crystal; system; theory; remark; Schottky barrier for electrons ΦBn (P away from the contact) [eV]; electron Schottky barrier height with polarization pointing toward the interface [eV]; p-type SBH (polarization away from the interface) [eV]; hole Schottky barrier height with polarization pointing toward the interface [eV]
tetragonal P4mm BaTiO₃(001) ferroelectric capacitor with Fe(001) electrodes under short-circuit boundary conditions; 17 cation layers, TiO₂-terminated, bcc Fe strained to match the film, abrupt interfaces, single domain; PBEsol with a finer k-mesh on r2SCAN+rVV10 geometries; "the same calculation in HSE06 missed its lab check; carriers spilled into the film in r2SCAN+rVV10, so barriers and fields reflect a pinned band edge, not the interface"; 0.09; -0.14; 1.73; 1.96
a shorted capacitor of polar (Pca21) HfO2 (001) between Re(0001) electrodes; 8 cation planes thick, hcp Re strained to fit the film, abrupt single-domain model, polarization counted from cubic fluorite; LDA on r2SCAN+rVV10 geometries; "the same calculation in HSE06 missed its lab check; the electrode is strained by up to 5.3%"; 1.28; 2.23; 3.10; 2.15
CoSi₂(001)/Pca2_1-Hf₀.₅Zr₀.₅O₂(001)/CoSi₂(001) junction in short circuit with Si termination of both electrodes; 8 cation planes thick, ordered alloy, fluorite-type CoSi2 strained to fit the film, abrupt single-domain model, polarization counted from cubic fluorite, with 1 O removed for each outermost cation at its top interface, polarized toward the top interface; PBEsol with a finer k-mesh on r2SCAN+rVV10 geometries; "the same calculation in HSE06 missed its lab check; the electrode is strained by up to 5.1%"; 1.08; 0.40; 2.91; 3.60
wurtzite-phase Al₀.₆₇Sc₀.₃₃N(0001) layer between two platinum (111) contacts held at the same potential; 8 cation planes thick, ordered alloy with zigzag chains of the rarer cation, fcc Pt strained to fit the film, abrupt single-domain model, with Si in place of all the outermost cations at its top interface, polarized away from the top interface; LDA on r2SCAN+rVV10 geometries; the same calculation in HSE06 missed its lab check; 1.39; 1.73; 1.26; 0.92
tetragonal (P4mm) PbTiO₃(001) sandwiched between RuO₂-terminated SrRuO₃(001) electrodes under short-circuit conditions; single-domain PbO-terminated slab, 13 cation layers thick, cubic perovskite SrRuO₃ constrained to the slab's in-plane lattice, abrupt contacts; r2SCAN+rVV10; "the same calculation in HSE06 missed its lab check; a band edge is near the Fermi level in r2SCAN+rVV10, so carriers may spill into the film"; 1.23; 0.17; 0.72; 1.79
tetragonal P4mm PbTiO₃(001) ferroelectric capacitor with Pt(001) electrodes under short-circuit boundary conditions; 17 cation planes thick, ending in PbO, fcc Pt strained to fit the film, abrupt single-domain model, with La in place of all the outermost cations at its top interface, polarized toward the top interface; PBEsol with a finer k-mesh on r2SCAN+rVV10 geometries; "the same calculation in HSE06 missed its lab check; carriers spilled into the film in r2SCAN+rVV10, so barriers and fields reflect a pinned band edge, not the interface"; 0.95; -0.32; 0.66; 1.93
a shorted capacitor of wurtzite AlN (0001) between SrO-ended SrMoO3(001) electrodes; 8 cation planes thick, cubic perovskite SrMoO3 strained to fit the film, single domain; RPBE on r2SCAN+rVV10 geometries; "the same calculation in HSE06 missed its lab check; an electrode reconstructed; an interface reacted; sensitive to spin"; 3.62; 0.36; 0.60; 3.86
a shorted capacitor of wurtzite Al0.75Y0.25N (0001) between Si-ended NiSi2(111) electrodes; 8 cation planes thick, ordered alloy with zigzag chains of the rarer cation, fluorite-type NiSi2 strained to fit the film, abrupt single-domain model; r2SCAN+rVV10; the same calculation in HSE06 missed its lab check; 1.56; 1.20; 1.71; 2.07
shorted metal-ferroelectric-metal structure of Pca2_1 Hf₀.₅Zr₀.₅O₂(001) with Ti-terminated TiN(111) as top and bottom electrodes; 8 cation planes thick, ordered alloy, rock-salt TiN strained to fit the film, abrupt single-domain model, polarization counted from cubic fluorite, with 1/6 O removed for each outermost cation at its top interface, polarized away from the top interface; TASK on r2SCAN+rVV10 geometries; "the same calculation in HSE06 missed its lab check; the film became distorted at an interface"; 1.02; 0.62; 4.29; 4.69
tetragonal (P4mm) BaTiO₃(001) sandwiched between SrO-terminated SrRuO₃(001) electrodes under short-circuit conditions; 9 cation planes thick, ending in TiO2, cubic perovskite SrRuO3 strained to fit the film, abrupt single-domain model, polarity named as it started; TASK on r2SCAN+rVV10 geometries; "the same calculation in HSE06 missed its lab check; the film is so thin that its interfaces distort its middle; the film lost most of its polarization as it relaxed"; 0.95; 0.86; 1.62; 1.71
wurtzite-type Al₀.₆₇Sc₀.₃₃N(0001) capacitor with Ti-terminated TiN(111) electrodes at zero bias; 8 cation planes thick, ordered alloy with zigzag chains of the rarer cation, at -2% biaxial strain, rock-salt TiN strained to fit the film, abrupt single-domain model; HSE06 band edges on the r2SCAN+rVV10 line-up; "this method missed its lab check; the electrode is strained by up to 7.5%"; 1.24; 2.44; 3.37; 2.17
polar Pca2_1 Hf₀.₅Zr₀.₅O₂(111) slab between the (0001) faces of two ruthenium electrodes shorted together; 6 cation planes thick, ordered alloy, hcp Ru strained to fit the film, abrupt single-domain model, polarization counted from cubic fluorite, with Nb in place of all the outermost cations and 1/2 O added for each outermost cation at its top interface, polarized away from the top interface; PBEsol on r2SCAN+rVV10 geometries; the same calculation in HSE06 missed its lab check; 1.23; 1.75; 2.77; 2.25
shorted metal-ferroelectric-metal structure of Pca2_1 HfO₂(111) with Mo-terminated MoN(0001) as top and bottom electrodes; single-domain film of 6 cation layers, sharp interfaces, MoN (NiAs structure) strained to the film lattice, P relative to cubic fluorite; PBEsol on r2SCAN+rVV10 geometries; "the same calculation in HSE06 missed its lab check; the electrode is strained by up to 5.9%"; 1.44; 1.34; 2.92; 3.02
a shorted capacitor of wurtzite Al0.75Sc0.25N (0001) between Ni(111) electrodes; 8 cation planes thick, ordered alloy with zigzag chains of the rarer cation, fcc Ni strained to fit the film, abrupt single-domain model; HSE06 band edges on the r2SCAN+rVV10 line-up; this method missed its lab check; 2.40; 2.69; 2.65; 2.37
metal–ferroelectric–metal stack (P4mm BaTiO₃ (001) film, NiAl (001) electrodes with Ni termination, short-circuited); 16 cation planes thick, ending in TiO2 below and BaO above, CsCl-type NiAl strained to fit the film, abrupt single-domain model, polarized toward the top interface, reached by spontaneous reversal from the opposite polarity; spin-polarized r2SCAN+rVV10 on geometries relaxed without spin; "the same calculation in HSE06 missed its lab check; a band edge is near the Fermi level in r2SCAN+rVV10, so carriers may spill into the film"; 0.30; 0.20; 1.92; 2.02
wurtzite-type AlN(0001) capacitor with Ti-terminated TiC(111) electrodes at zero bias; sharp-interface monodomain model, 8 cation planes, TiC (NaCl prototype, Fm-3m) strained to the film's in-plane cell; PBEsol with a finer k-mesh on r2SCAN+rVV10 geometries; the same calculation in HSE06 missed its lab check; 1.72; 2.45; 2.52; 1.80